crystal & space group & case & functional & largest shift of a host atom [Å] \\
\hline
tungstenite (WS2) & No. 194 & neutral O_{i}, 24 atoms per supercell & r2SCAN+rVV10 & 0.112 \\
2H-CuAlO2 & P63/mmc & neutral F interstitial, 32-atom cell & GGA-PBE & 0.259 \\